When a neutral Al-on-Cu antisite (AlCu) (site 2 of 4) in Ag2Cu2Al (#156) (40-atom simulation cell) is calculated with HSE, the electronic DOS in a window of about ±0.4 eV centered on the Fermi energy is 0.216 states/eV per atom.

We ran SevenNet-0 (machine-learned potential) on a neutral Ru-on-Ga antisite (RuGa) in MnRuIrGa (#160) (32-atom host supercell, chemical potentials taken from the elemental phases) (remark: doubtful) and found that its ΔEf is 1.84 eV.

When a P dopant on a N site (PN) (next to 3 Mo and 3 W) in WMo2CrN4 (#187) (site fraction 1/16) is calculated with optB88-vdW+U, the electronic DOS in a window of about ±0.4 eV centered on the Fermi energy is 0.508 states/eV per atom.

When Zn2Ga3Al3 (Immm) is calculated with HSE, the calculated bandgap energy is 0.00 eV.

We ran PBEsol+DMFT on IrCo3 (#187) and found that its calculated bandgap energy is 0.00 eV.

We ran vdW-DF-C09 on a neutral Cu-on-Zn antisite (CuZn) in Cu3Zn (#12) (32-atom simulation cell) and found that its electronic DOS in a window of about ±0.4 eV centered on the Fermi energy is 0.266 states/eV per atom.

When CdHg2Zn2Se5(100) surface (#119) (6.3 Å thick film) is calculated with GGA-PBEsol, the IP is 5.36 eV.

When InNiBi(110) surface (#216) (11.2 Å thick film) is calculated with r²SCAN, the calculated bandgap energy is 0.00 eV.